{"formula": "Nb₃WS₃Se₄Te", "sg": "Cm, No. 8", "xc": "MACE-MPA-0 (machine-learned potential)", "remark": "doubtful: it includes the strain energy of another functional's geometry", "energy of mixing from W4S3Se4Te and Nb4S3Se4Te in the Cm structure [meV/atom]": -13.77}
{"formula": "Nb₂W₂S₃Se₄Te", "sg": "Cm, No. 8", "xc": "r2SCAN+rVV10", "remark": "doubtful: it includes the strain energy of another functional's geometry", "energy of mixing from W4S3Se4Te and Nb4S3Se4Te in the Cm structure [meV/atom]": 5.982}